Within r2SCAN+rVV10, the reaction MoCl5 → MoCl4* + Cl* at a full inhibitor layer of methanethiol (bound by MeSH → CH3S* + ½ H2; 8.1 per nm²), less one molecule per cell, on bare W(110) surface (1.48 nm² cell) (remark: the reference layer relaxed to a lower form) is found to have a transition-state Mo–Cl distance (reacting atoms) of 2.80 Å and a transition-state Cl–W distance (reacting atoms) of 3.01 Å. The reaction MoO2Cl2 → MoO2Cl* + Cl* at a full inhibitor layer of diethyl sulfide (bound by Et2S → C2H5S* + C2H5*; 2.2 per nm²) on clean (100) surface of TiN (1.78 nm² cell) was studied in r2SCAN+rVV10 (remark: its electronic state is in doubt), where its transition-state Mo–Cl distance (reacting atoms) equals 2.99 Å and its transition-state Cl–Ti distance (reacting atoms) equals 2.49 Å.